Computed values

Si(111):H (1 H per top Si), etch step (*Si)Si(OH)3 + HCl(g) → *SiH + SiCl(OH)3(g) (HCl breaking the last Si-Si back bond), 1.15 nm² cell
functional: transition-state theory on r²SCAN+rVV10
remark: this method missed its lab check on barriers
log10 of the rate of crossing the barrier in s⁻¹ (from the gas at 1 Torr, per free site, 25 °C): -12.4
log10 of the rate of crossing the barrier in s⁻¹ (from the gas at 1 Torr, per free site, 250 °C): -6.4
log10 of the rate of crossing the barrier in s⁻¹ (from the gas at 1 Torr, per free site, 600 °C): -3.1
log10 of the rate constant of crossing the barrier in s⁻¹ (from the adsorbed state, 25 °C): -8.9
log10 of the rate constant of crossing the barrier in s⁻¹ (from the adsorbed state, 250 °C): -0.3
log10 of the rate constant of crossing the barrier in s⁻¹ (from the adsorbed state, 600 °C): 4.3